Relaxed structures from a DFT study of Na on Al's site at the threading edge (a-type) dislocation in AlN (P63mc)

They can include metastable forms and reference structures, such as a clean host or a free molecule. Learned potentials proposed many of the starting structures, and made any amorphous part.

The defect in the dipole's cell (Al339N340Na, charge -2), relaxed in r2SCAN:
680
Lattice="26.4386 0 -0.0002 1.6211 26.9622 -0.0001 0 0 9.9566" pbc="T T T"
N 8.992 9.064 1.826
N 22.222 16.208 1.839
N 23.559 19.045 1.844
N 20.979 19.151 1.818
N 18.9 0.206 1.896
N 22.184 0.176 1.899
N 25.471 0.256 1.897
N 2.353 0.417 1.897
N 15.575 0.374 1.9
N 5.674 0.59 1.899
N 12.256 0.572 1.9
N 8.965 0.667 1.901
N 20.556 2.83 1.896
N 23.799 2.841 1.897
N 0.626 2.933 1.898
N 17.304 2.914 1.899
N 3.939 3.097 1.9
N 14.001 3.09 1.902
N 7.298 3.304 1.903
N 10.648 3.305 1.905
N 18.997 5.527 1.896
N 22.18 5.484 1.894
N 25.371 5.523 1.896
N 2.155 5.641 1.901
N 15.789 5.652 1.902
N 5.446 5.856 1.909
N 12.505 5.872 1.912
N 8.975 6.254 1.936
N 20.659 8.191 1.887
N 23.725 8.18 1.887
N 17.617 8.297 1.888
N 26.782 8.269 1.887
N 3.343 8.455 1.885
N 14.633 8.485 1.886
N 6.221 8.741 1.861
N 11.765 8.765 1.862
N 22.2 10.877 1.877
N 25.189 10.926 1.878
N 19.22 10.965 1.879
N 1.697 11.111 1.881
N 16.285 11.164 1.883
N 4.601 11.363 1.877
N 13.383 11.394 1.877
N 7.494 11.619 1.863
N 10.487 11.629 1.863
N 20.733 13.612 1.866
N 23.686 13.574 1.864
N 17.829 13.846 1.878
N 26.605 13.765 1.874
N 3.072 14.016 1.879
N 14.913 14.059 1.879
N 5.997 14.233 1.876
N 8.99 14.313 1.874
N 11.985 14.252 1.875
N 25.094 16.394 1.855
N 19.366 16.514 1.873
N 1.541 16.673 1.875
N 16.448 16.731 1.876
N 4.481 16.875 1.879
N 13.499 16.906 1.878
N 7.478 16.982 1.88
N 10.498 16.992 1.879
N 26.353 19.319 1.864
N 18.089 19.387 1.87
N 2.868 19.506 1.878
N 5.905 19.627 1.883
N 15.098 19.552 1.875
N 8.978 19.678 1.884
N 12.051 19.652 1.882
N 23.979 21.811 1.905
N 27.346 22.034 1.892
N 16.961 22.118 1.885
N 4.161 22.204 1.89
N 7.366 22.307 1.89
N 10.547 22.33 1.89
N 13.728 22.27 1.89
N 22.155 24.46 1.896
N 25.495 24.529 1.897
N 18.8 24.6 1.891
N 2.395 24.71 1.894
N 15.459 24.826 1.893
N 5.693 24.874 1.894
N 8.952 24.966 1.895
N 12.193 24.953 1.895
Al 22.235 17.955 2.442
Al 25.019 18.183 2.449
Al 25.742 21.049 2.443
Al 18.916 2.004 2.474
Al 22.174 1.972 2.477
Al 25.443 2.049 2.476
Al 2.31 2.207 2.478
Al 15.625 2.166 2.477
Al 5.647 2.39 2.478
Al 12.299 2.372 2.478
Al 8.975 2.478 2.478
Al 20.577 4.622 2.479
Al 23.78 4.632 2.48
Al 0.565 4.722 2.481
Al 17.369 4.706 2.481
Al 3.837 4.882 2.484
Al 14.112 4.877 2.485
Al 7.195 5.092 2.504
Al 10.76 5.094 2.504
Al 19.103 7.321 2.484
Al 22.187 7.276 2.483
Al 25.28 7.314 2.484
Al 1.911 7.43 2.487
Al 16.053 7.443 2.487
Al 4.912 7.62 2.489
Al 13.07 7.637 2.49
Al 7.743 7.924 2.493
Al 10.253 7.941 2.498
Al 20.686 9.982 2.482
Al 23.706 9.97 2.482
Al 17.695 10.094 2.483
Al 26.714 10.062 2.483
Al 3.231 10.252 2.483
Al 14.756 10.288 2.482
Al 6.133 10.518 2.479
Al 11.858 10.541 2.48
Al 8.994 10.763 2.478
Al 22.199 12.659 2.476
Al 25.191 12.709 2.478
Al 19.223 12.755 2.479
Al 1.687 12.908 2.479
Al 16.308 12.97 2.479
Al 4.597 13.154 2.48
Al 13.395 13.186 2.479
Al 7.512 13.371 2.483
Al 10.476 13.382 2.482
Al 23.699 15.342 2.468
Al 20.72 15.387 2.473
Al 26.606 15.557 2.472
Al 17.844 15.654 2.475
Al 3.066 15.813 2.478
Al 14.929 15.861 2.477
Al 6.004 16.01 2.481
Al 11.982 16.031 2.48
Al 8.992 16.086 2.482
Al 19.471 18.332 2.463
Al 1.44 18.473 2.473
Al 16.552 18.541 2.467
Al 4.415 18.663 2.477
Al 13.557 18.698 2.474
Al 7.454 18.766 2.478
Al 10.513 18.777 2.478
Al 22.233 20.664 2.489
Al 18.553 21.141 2.489
Al 2.583 21.279 2.464
Al 15.312 21.341 2.456
Al 5.79 21.41 2.472
Al 12.129 21.44 2.472
Al 8.965 21.464 2.474
N 20.411 21.808 2.543
Al 23.827 23.607 2.455
Al 20.455 23.682 2.525
Al 27.2 23.814 2.464
Al 17.09 23.899 2.453
Al 4.077 23.988 2.47
Al 7.342 24.096 2.473
Al 10.573 24.12 2.473
Al 13.807 24.057 2.469
Al 22.153 26.274 2.466
Al 25.453 26.329 2.47
Al 18.833 26.405 2.46
Al 2.341 26.498 2.472
Al 15.509 26.616 2.472
Al 5.664 26.665 2.473
Al 12.22 26.75 2.474
Al 8.955 26.764 2.474
N 7.71 7.84 4.347
N 10.283 7.849 4.349
N 8.995 10.733 4.336
N 20.699 15.346 4.347
N 23.713 15.302 4.342
N 22.205 17.866 4.305
N 25.054 18.126 4.323
N 18.915 2.044 4.387
N 22.18 2.005 4.387
N 25.448 2.078 4.386
N 2.315 2.238 4.387
N 15.613 2.218 4.388
N 5.652 2.42 4.393
N 12.286 2.409 4.394
N 8.972 2.505 4.394
N 20.581 4.643 4.384
N 0.564 4.741 4.385
N 17.371 4.729 4.386
N 23.783 4.651 4.383
N 3.834 4.905 4.39
N 14.11 4.905 4.392
N 7.211 5.127 4.397
N 10.736 5.131 4.399
N 19.108 7.32 4.376
N 22.189 7.278 4.376
N 25.278 7.316 4.376
N 1.899 7.424 4.374
N 16.067 7.435 4.375
N 4.881 7.597 4.368
N 13.1 7.613 4.37
N 20.683 9.97 4.37
N 23.71 9.959 4.369
N 26.722 10.046 4.37
N 17.688 10.076 4.371
N 3.239 10.231 4.37
N 14.751 10.266 4.372
N 6.137 10.49 4.361
N 11.854 10.511 4.361
N 22.198 12.638 4.36
N 19.206 12.727 4.363
N 25.206 12.685 4.361
N 1.707 12.882 4.367
N 16.295 12.945 4.37
N 4.613 13.13 4.368
N 13.38 13.161 4.367
N 7.521 13.35 4.358
N 10.468 13.36 4.358
N 26.628 15.524 4.358
N 17.836 15.633 4.365
N 3.082 15.789 4.368
N 14.913 15.834 4.368
N 6.014 15.993 4.367
N 11.971 16.012 4.367
N 8.991 16.072 4.366
N 19.481 18.328 4.357
N 1.45 18.449 4.364
N 16.534 18.51 4.361
N 4.42 18.651 4.371
N 13.543 18.683 4.37
N 7.453 18.76 4.373
N 10.506 18.769 4.372
N 22.551 20.55 4.427
N 25.782 21.054 4.382
N 18.365 21.155 4.384
N 2.591 21.286 4.381
N 15.257 21.343 4.368
N 5.79 21.419 4.38
N 12.111 21.445 4.377
N 8.959 21.471 4.379
N 23.833 23.628 4.387
N 27.21 23.844 4.382
N 20.388 23.896 4.428
N 4.082 24.014 4.383
N 17.052 23.955 4.374
N 7.342 24.116 4.383
N 10.566 24.139 4.382
N 13.789 24.082 4.381
N 22.162 26.329 4.385
N 25.46 26.359 4.387
N 2.349 26.532 4.385
N 18.802 26.503 4.375
N 5.67 26.696 4.387
N 15.49 26.664 4.386
N 8.954 26.79 4.387
N 12.21 26.778 4.387
Al 20.01 22.072 4.807
Al 5.434 5.862 4.944
Al 12.523 5.877 4.945
Al 8.988 6.305 4.865
Al 8.993 9.005 4.948
Al 23.535 18.959 4.916
Al 23.975 21.789 4.947
Al 18.89 0.225 4.96
Al 22.172 0.192 4.962
Al 25.464 0.274 4.962
Al 2.351 0.443 4.963
Al 15.571 0.413 4.963
Al 5.676 0.612 4.963
Al 12.258 0.593 4.963
Al 8.969 0.683 4.962
Al 20.554 2.842 4.964
Al 17.305 2.93 4.963
Al 23.794 2.855 4.964
Al 0.622 2.952 4.964
Al 3.937 3.12 4.962
Al 14.004 3.112 4.962
Al 7.3 3.328 4.956
Al 10.651 3.326 4.957
Al 19.002 5.532 4.965
Al 22.179 5.49 4.966
Al 25.365 5.532 4.965
Al 2.143 5.651 4.961
Al 15.803 5.657 4.961
Al 20.659 8.188 4.969
Al 23.723 8.179 4.969
Al 17.621 8.289 4.969
Al 26.778 8.264 4.969
Al 3.337 8.441 4.97
Al 14.642 8.469 4.97
Al 6.225 8.707 4.961
Al 11.762 8.729 4.962
Al 22.198 10.87 4.969
Al 25.194 10.916 4.97
Al 19.213 10.954 4.969
Al 1.706 11.096 4.97
Al 16.279 11.149 4.968
Al 4.613 11.342 4.968
Al 13.374 11.374 4.968
Al 7.507 11.591 4.967
Al 10.479 11.602 4.967
Al 20.722 13.6 4.967
Al 23.691 13.561 4.966
Al 26.616 13.749 4.966
Al 17.821 13.838 4.964
Al 3.085 13.997 4.967
Al 14.904 14.044 4.968
Al 6.01 14.215 4.97
Al 11.976 14.236 4.969
Al 8.993 14.3 4.969
Al 22.216 16.184 4.951
Al 25.095 16.376 4.957
Al 19.373 16.521 4.957
Al 1.542 16.657 4.964
Al 16.446 16.725 4.965
Al 4.485 16.862 4.97
Al 13.498 16.895 4.969
Al 7.481 16.975 4.97
Al 10.499 16.985 4.97
Al 21.052 19.126 5.014
Al 26.315 19.294 4.961
Al 18.092 19.39 4.969
Al 2.851 19.498 4.969
Al 5.899 19.627 4.97
Al 15.108 19.551 4.966
Al 8.979 19.679 4.969
Al 12.057 19.652 4.968
Al 27.334 22.047 4.955
Al 4.154 22.219 4.964
Al 16.89 22.154 4.973
Al 7.365 22.319 4.966
Al 10.55 22.34 4.966
Al 13.726 22.28 4.963
Al 22.134 24.498 4.978
Al 25.474 24.539 4.959
Al 2.386 24.733 4.961
Al 18.743 24.712 4.99
Al 5.691 24.895 4.964
Al 15.459 24.853 4.962
Al 8.955 24.983 4.964
Al 12.198 24.968 4.963
N 20.064 21.99 6.69
N 6.221 8.741 6.84
N 11.765 8.766 6.84
N 8.992 9.064 6.804
N 7.494 11.619 6.842
N 10.487 11.629 6.841
N 20.733 13.609 6.844
N 23.689 13.568 6.841
N 22.225 16.188 6.808
N 25.1 16.384 6.835
N 19.375 16.526 6.846
N 23.59 18.975 6.783
N 26.362 19.316 6.844
N 18.079 19.381 6.831
N 18.894 0.207 6.879
N 22.18 0.173 6.874
N 25.47 0.253 6.875
N 2.353 0.417 6.875
N 15.564 0.397 6.876
N 5.673 0.591 6.877
N 12.25 0.579 6.878
N 8.964 0.668 6.879
N 20.556 2.831 6.875
N 23.798 2.84 6.874
N 0.626 2.932 6.876
N 17.304 2.917 6.878
N 3.939 3.097 6.878
N 13.997 3.097 6.88
N 7.297 3.305 6.881
N 10.646 3.308 6.883
N 18.998 5.528 6.875
N 22.18 5.483 6.873
N 25.371 5.522 6.874
N 2.155 5.641 6.879
N 15.789 5.653 6.881
N 5.446 5.856 6.887
N 12.503 5.875 6.89
N 8.975 6.254 6.915
N 20.659 8.191 6.865
N 23.725 8.179 6.865
N 17.617 8.297 6.866
N 26.782 8.268 6.865
N 3.343 8.454 6.863
N 14.633 8.486 6.864
N 22.2 10.876 6.855
N 25.19 10.923 6.855
N 19.22 10.964 6.857
N 1.698 11.11 6.859
N 16.286 11.165 6.86
N 4.601 11.363 6.855
N 13.383 11.395 6.855
N 17.831 13.85 6.855
N 26.607 13.761 6.852
N 3.072 14.015 6.857
N 14.914 14.06 6.856
N 5.997 14.233 6.854
N 8.99 14.313 6.852
N 11.985 14.252 6.853
N 1.543 16.671 6.853
N 16.447 16.734 6.852
N 4.482 16.875 6.857
N 13.499 16.905 6.856
N 7.478 16.982 6.858
N 10.498 16.991 6.857
N 21.021 19.183 6.876
N 2.874 19.507 6.855
N 5.907 19.628 6.861
N 15.093 19.554 6.856
N 8.977 19.678 6.862
N 12.049 19.652 6.86
N 24.03 21.784 6.867
N 27.363 22.036 6.863
N 16.877 22.147 6.857
N 4.165 22.205 6.867
N 7.366 22.307 6.868
N 10.543 22.331 6.867
N 13.711 22.272 6.865
N 22.176 24.454 6.87
N 25.497 24.521 6.875
N 2.397 24.711 6.871
N 18.715 24.677 6.876
N 15.437 24.842 6.871
N 5.693 24.875 6.872
N 8.95 24.967 6.873
N 12.186 24.956 6.873
Al 23.704 15.331 7.447
Al 20.718 15.384 7.448
Al 17.849 15.662 7.448
Al 22.24 17.912 7.423
Al 25.049 18.161 7.441
Al 19.475 18.353 7.441
Al 22.601 20.498 7.391
Al 25.797 21.053 7.431
Al 18.489 21.181 7.418
Al 2.594 21.28 7.443
Al 5.792 21.411 7.45
Al 23.83 23.594 7.439
Al 20.382 23.678 7.422
Al 27.206 23.816 7.443
Al 4.079 23.989 7.448
Al 13.797 24.06 7.449
Al 25.449 26.325 7.447
Al 18.917 2.006 7.455
Al 22.174 1.969 7.455
Al 25.442 2.048 7.454
Al 2.31 2.207 7.456
Al 15.619 2.178 7.459
Al 5.647 2.39 7.456
Al 12.296 2.377 7.457
Al 8.974 2.479 7.457
Al 20.578 4.623 7.459
Al 23.78 4.631 7.458
Al 0.565 4.721 7.459
Al 17.369 4.708 7.46
Al 3.837 4.882 7.462
Al 14.109 4.881 7.464
Al 7.195 5.093 7.482
Al 10.758 5.096 7.483
Al 19.103 7.321 7.462
Al 22.187 7.276 7.461
Al 25.28 7.314 7.462
Al 1.911 7.43 7.465
Al 16.053 7.444 7.465
Al 4.912 7.62 7.467
Al 13.069 7.639 7.468
Al 7.743 7.924 7.472
Al 10.253 7.942 7.476
Al 20.686 9.982 7.46
Al 23.707 9.969 7.46
Al 17.694 10.095 7.461
Al 26.715 10.06 7.462
Al 3.232 10.252 7.461
Al 14.756 10.289 7.46
Al 6.133 10.518 7.457
Al 11.858 10.541 7.458
Al 8.994 10.763 7.456
Al 22.2 12.657 7.454
Al 25.192 12.705 7.456
Al 19.222 12.754 7.456
Al 1.689 12.905 7.458
Al 16.31 12.972 7.456
Al 4.598 13.153 7.458
Al 13.396 13.187 7.458
Al 7.512 13.371 7.461
Al 10.476 13.382 7.461
Al 26.612 15.55 7.452
Al 3.068 15.812 7.456
Al 14.93 15.861 7.455
Al 6.005 16.01 7.46
Al 11.982 16.031 7.459
Al 8.992 16.085 7.46
Al 1.451 18.471 7.452
Al 16.551 18.543 7.454
Al 4.419 18.662 7.456
Al 13.554 18.697 7.454
Al 7.455 18.765 7.457
Al 10.512 18.776 7.457
Al 15.282 21.343 7.457
Al 12.121 21.44 7.452
Al 8.963 21.464 7.452
Al 17.057 23.916 7.452
Al 7.341 24.096 7.451
Al 10.57 24.121 7.452
Al 22.149 26.263 7.458
Al 18.813 26.435 7.472
Al 2.342 26.498 7.45
Al 15.503 26.627 7.453
Al 5.664 26.666 7.452
Al 8.954 26.765 7.452
Al 12.217 26.752 7.452
N 4.881 7.597 9.346
N 13.1 7.611 9.348
N 7.71 7.84 9.326
N 10.282 7.849 9.327
N 20.683 9.969 9.348
N 23.71 9.958 9.348
N 26.723 10.046 9.348
N 17.687 10.074 9.349
N 3.239 10.232 9.349
N 14.749 10.264 9.35
N 6.137 10.49 9.339
N 11.853 10.51 9.339
N 8.995 10.733 9.314
N 22.199 12.635 9.338
N 19.206 12.724 9.341
N 25.207 12.683 9.34
N 1.707 12.883 9.346
N 16.291 12.939 9.347
N 4.613 13.13 9.346
N 13.378 13.158 9.346
N 7.521 13.35 9.337
N 10.467 13.359 9.337
N 20.701 15.34 9.326
N 23.716 15.295 9.321
N 26.627 15.526 9.336
N 17.828 15.615 9.339
N 3.082 15.789 9.346
N 14.908 15.826 9.346
N 6.014 15.993 9.346
N 11.969 16.012 9.345
N 8.99 16.072 9.345
N 22.243 17.844 9.277
N 25.046 18.136 9.313
N 19.452 18.273 9.324
N 1.452 18.448 9.342
N 16.522 18.486 9.346
N 13.539 18.681 9.349
N 22.614 20.552 9.326
N 18.331 21.08 9.288
N 20.443 23.96 9.278
N 18.915 2.043 9.366
N 22.187 2.013 9.365
N 25.45 2.079 9.364
N 2.315 2.239 9.366
N 15.611 2.214 9.37
N 5.652 2.421 9.371
N 12.286 2.408 9.373
N 8.972 2.505 9.372
N 20.581 4.642 9.362
N 0.565 4.742 9.363
N 17.371 4.727 9.365
N 23.785 4.653 9.361
N 3.835 4.906 9.368
N 14.11 4.904 9.371
N 7.211 5.127 9.375
N 10.736 5.131 9.379
N 19.108 7.319 9.354
N 22.189 7.278 9.354
N 25.279 7.316 9.354
N 1.9 7.424 9.352
N 16.066 7.434 9.354
N 4.42 18.651 9.35
N 7.453 18.76 9.352
N 10.505 18.769 9.351
N 25.8 21.06 9.365
N 2.594 21.287 9.36
N 15.249 21.344 9.364
N 5.791 21.419 9.359
N 12.109 21.446 9.358
N 8.959 21.472 9.358
N 23.845 23.629 9.364
N 27.215 23.845 9.361
N 17.059 23.943 9.365
N 4.083 24.014 9.361
N 7.342 24.116 9.362
N 10.566 24.139 9.361
N 13.789 24.082 9.361
N 22.186 26.357 9.37
N 25.466 26.362 9.364
N 2.351 26.533 9.363
N 18.798 26.497 9.38
N 5.67 26.697 9.365
N 15.49 26.658 9.367
N 8.955 26.79 9.366
N 12.21 26.778 9.366
Al 8.988 6.305 9.844
Al 18.894 0.215 9.931
Al 22.184 0.202 9.941
Al 25.466 0.275 9.939
Al 2.352 0.443 9.941
Al 15.574 0.401 9.944
Al 5.676 0.612 9.941
Al 12.261 0.589 9.94
Al 8.97 0.683 9.94
Al 20.555 2.84 9.941
Al 17.306 2.926 9.941
Al 23.797 2.859 9.942
Al 0.623 2.953 9.942
Al 3.937 3.12 9.94
Al 14.005 3.109 9.942
Al 7.3 3.328 9.935
Al 10.651 3.325 9.935
Al 19.002 5.531 9.943
Al 22.179 5.49 9.944
Al 25.366 5.533 9.943
Al 2.144 5.651 9.939
Al 15.803 5.655 9.939
Al 5.434 5.862 9.923
Al 12.523 5.876 9.923
Al 20.659 8.187 9.947
Al 23.723 8.178 9.947
Al 17.62 8.287 9.948
Al 26.778 8.264 9.948
Al 3.337 8.441 9.948
Al 14.642 8.468 9.948
Al 6.224 8.708 9.939
Al 11.762 8.728 9.94
Al 8.993 9.005 9.926
Al 22.198 10.869 9.948
Al 25.194 10.915 9.949
Al 19.212 10.951 9.948
Al 1.706 11.096 9.948
Al 16.278 11.146 9.947
Al 4.613 11.343 9.947
Al 13.373 11.372 9.947
Al 7.507 11.591 9.945
Al 10.479 11.601 9.945
Al 20.722 13.594 9.945
Al 23.693 13.557 9.946
Al 17.817 13.828 9.942
Al 26.616 13.751 9.945
Al 3.085 13.998 9.946
Al 14.902 14.04 9.946
Al 6.01 14.215 9.948
Al 11.976 14.235 9.947
Al 8.992 14.3 9.947
Al 22.22 16.171 9.941
Al 25.092 16.381 9.936
Al 19.36 16.492 9.937
Al 1.542 16.657 9.944
Al 16.442 16.713 9.943
Al 4.485 16.862 9.949
Al 13.497 16.894 9.946
Al 7.48 16.975 9.949
Al 10.499 16.985 9.948
Al 21.025 19.029 9.929
Al 23.53 18.978 9.948
Al 26.319 19.298 9.943
Al 18.088 19.39 9.927
Al 2.851 19.499 9.949
Al 15.11 19.549 9.94
Al 5.899 19.627 9.949
Al 8.978 19.679 9.948
Al 12.057 19.652 9.946
Na 20.471 21.811 9.943
Al 16.958 22.116 9.922
Al 27.34 22.051 9.944
Al 4.155 22.219 9.944
Al 7.365 22.319 9.945
Al 10.549 22.34 9.945
Al 13.728 22.28 9.944
Al 22.109 24.506 9.91
Al 25.475 24.541 9.935
Al 18.822 24.637 9.912
Al 2.387 24.734 9.94
Al 15.473 24.839 9.938
Al 5.692 24.895 9.942
Al 8.955 24.983 9.942
Al 12.2 24.967 9.941
Al 23.981 21.795 9.951
